[DFT-r2SCAN] hexagonal Cr47MnC48 (P-62m, hexagonal): volume per atom = 8.2 A^3/atom
[HSEsol] triclinic AgGa7Al8Sb16 (P1, triclinic): volume per atom = 28.5 A^3/atom
[DFT-HSE06] chalcopyrite cadmium silicon arsenide: volume per atom = 24.0 A^3/atom
[r2SCAN+rVV10] GeSb3Te6 (P21/m): volume per atom = 32.8 A^3/atom
[DFT-r2SCAN] monoclinic ordered Ag2Te0.5Se0.5 (P21, monoclinic): volume per atom = 23.2 A^3/atom
[vdW-DF3-opt2] trigonal Na2ZrN2 (P-3m1, trigonal): volume per atom = 16.9 A^3/atom
[DFT-r2SCAN] NaLa2TaO6 (P21/c): volume per atom = 13.8 A^3/atom
[DFT-r2SCAN] monoclinic HgGeS (P21/m, monoclinic): volume per atom = 25.8 A^3/atom
[r2SCAN+rVV10] monoclinic Ga2Se5 (C2/m, monoclinic): volume per atom = 24.9 A^3/atom
[DFT-HSE06] monoclinic magnesium metaborate (C2/c, monoclinic): volume per atom = 7.8 A^3/atom
[r2SCAN+rVV10] Sc4In2O (I4/mmm): volume per atom = 20.2 A^3/atom
[DFT-HSE06] CaMg28FeCr2O32 (Fmmm): volume per atom = 9.6 A^3/atom